DFT results

[the learned potential PET-MAD, at its own relaxed structure and not DFT's] BaSnI in No. 164: volume in a learned potential, at its own relaxed structure = 43.64 Å³ per atom, formation energy in a learned potential, at its own relaxed structures = -1.354 eV per atom, energy above rivals in a learned potential, at its own relaxed structures = 61 meV per atom
[the learned potential PET-MAD, at its own relaxed structure and not DFT's] KLi5O3 in P21/m: volume in a learned potential, at its own relaxed structure = 10.33 Å³ per atom, formation energy in a learned potential, at its own relaxed structures = -1.818 eV per atom, energy above rivals in a learned potential, at its own relaxed structures = 43 meV per atom
[the learned potential PET-OMATPES, at its own relaxed structure and not DFT's] Ba5NiCuAg3 in No. 36: volume in a learned potential, at its own relaxed structure = 34.05 Å³ per atom, formation energy in a learned potential, at its own relaxed structures = -0.200 eV per atom, energy above rivals in a learned potential, at its own relaxed structures = 34 meV per atom
[the learned potential PET-OMATPES, at its own relaxed structure and not DFT's] Na3VO4 in R3c: volume in a learned potential, at its own relaxed structure = 13.82 Å³ per atom, formation energy in a learned potential, at its own relaxed structures = -2.294 eV per atom, energy above rivals in a learned potential, at its own relaxed structures = 27 meV per atom [measured: Na3VO4 (phase not stated): formation enthalpy -420.2 kcal/mol, or -2.278 eV/atom (298 K)]
[the learned potential PET-MAD, at its own relaxed structure and not DFT's] YCu5Sb in No. 129: volume in a learned potential, at its own relaxed structure = 15.86 Å³ per atom, formation energy in a learned potential, at its own relaxed structures = -0.281 eV per atom, energy above rivals in a learned potential, at its own relaxed structures = 120 meV per atom
[the learned potential PET-MAD, at its own relaxed structure and not DFT's] Pt3PbB in Pm-3m: volume in a learned potential, at its own relaxed structure = 16.32 Å³ per atom, formation energy in a learned potential, at its own relaxed structures = -0.067 eV per atom, energy above rivals in a learned potential, at its own relaxed structures = 215 meV per atom